hybrid DFT (HSE06) predicts that the vacancy–oxygen complex (VGa–OAs) in cubic GaAs (charge 0, spin 1, about Cs symmetry, nucleus: As with 4 Ga at 2.45 to 2.47 Å, 4.09 Å from the atom with the most spin, mean of 2 alike) has a quadrupole coupling constant e²qQ/h of ⁷⁵As of 9.23 MHz, a η_EFG of 0.85, an atomic spin population (Voronoi partitioning) of 0.035 electrons, a Ns↑ − Ns↓ in the atom's PAW sphere of 0.001 electrons and a p-projected spin magnetization within the atom's PAW sphere of 0.021 electrons.